Simulation summary

otherwise H-covered Ge(001)-2×1, reaction PH2C(CH3)3(g) → PH2* + C(CH3)3* (dissociative adsorption) at the two atoms of one dimer (bare Ge and bare Ge), 2.56 nm² cell by rev-vdW-DF2//r2SCAN+rVV10 (remark: not checked against measurements) → pre-reaction adsorption energy, negative when bound -1.30 eV, E(product) − E(separated reactants) -1.65 eV
a-InGaZnO (In:Ga:Zn = 1:2:1), Ga atom (neighbours O at 1.88, 1.95, 1.99, 2.01 and 2.04 Å; nearest metal Ga at 2.96 Å; 1.82 Å from the defect) at an O vacancy (charge +1; the missing O was bonded to 3 Ga; nearest metals Ga at 1.8 Å, Ga at 1.9 Å, Ga at 2.2 Å, Zn at 2.8 Å and Ga at 3.5 Å) by HSE06 on r2SCAN geometries (remark: a learned potential made the glass; this form is never the stable one in HSE06) → s-orbital spin population in the atom's PAW sphere 0.006 electrons, p-projected spin density integrated over the atomic PAW sphere 0.014 electrons, d-orbital spin population in the atom's PAW sphere 0.011 electrons
Co replacing Si at the (112)[11̄0] STGB in C11b WSi₂, solute at the most compressed Si site of the GB, 1 atom per 0.82 nm² by r2SCAN meta-GGA (remark: not checked against measurements) → energy change on moving the solute from a substitutional site in bulk WSi₂ to the segregation site -0.31 eV
BaF₂ (111), reaction Ba* + 2 F* + H2(g) → Ba vacancy + BaHF(g) + HF(g) at a top Ba atom (originally bonded to 7 F), 1.48 nm² slab cell by RPBE//r2SCAN+rVV10 (remark: r2SCAN+rVV10 missed its lab check on which materials etch) → ΔE_rxn per atom removed (overall reaction) 6.57 eV